Computed values

the reaction CH2CH2OH* → CH2CHOH* + H* on Rh(111)
functional: optB88-vdW//rev-vdW-DF2
remark: not checked against measurements
reaction energy relative to isolated adsorbed species, without coadsorbate interactions: -0.19 eV

clean Co(0001) surface, reaction [C4H7O]* + HfCl4 → Cl* + [C4H7O]HfCl3* at a full inhibitor layer of butanal (bound by butanal → C4H7O* + ½ H2; 6.1 per nm²), 1.47 nm² periodic slab model
functional: rev-vdW-DF2//r2SCAN+rVV10
remark: not checked against measurements
adsorbed-product state energy with respect to the isolated reactants: 2.01 eV